Simulation summary

N diffusion along the coincidence interface of Mo(110) with N-terminated WC-type TaN(0001), surface cell ratio 15:14, misorientation 0.4°, ε1 = 1.4% and ε2 = -0.7% in TaN
functional: DFT (PBEsol)
remark: the same calculation in r2SCAN missed its lab check; an idealized interface
energy difference between substitutional N and the most stable state of N there: 1.57 eV
energy penalty for interstitial occupancy by N relative to its most stable state there: 0.00 eV

N diffusion in bulk Cu
functional: r2SCAN meta-GGA
remark: this method missed its lab check
energy difference between substitutional N and the most stable state of N there: 0.80 eV
energy penalty for interstitial occupancy by N relative to its most stable state there: 0.00 eV